{"formula": "monoclinic HfO2(001) on amorphous SiO2", "case": "Hf atom (bonded to 5 O at 1.96 to 2.17 Å; 1.9 Å from the defect's centre; 1.7 Å into the monoclinic HfO2 from the interface) at an O vacancy (charge +1; spin moment 1 μB; 0.8 Å into the monoclinic HfO2 from the interface) in a stack", "xc": "PBEsol ΔSCF on HSE06 geometries", "remark": "atoms' shifts narrowly missed their lab check; one small model of the interface; the frozen core made Hf's shifts 21% too large in test molecules", "initial-state term of ΔEB(Hf 4f) relative to the same atom in the defect-free model [eV]": 0.98, "contribution of final-state screening to the hafnium 4f XPS shift compared with the same atom without the defect [eV]": -0.37}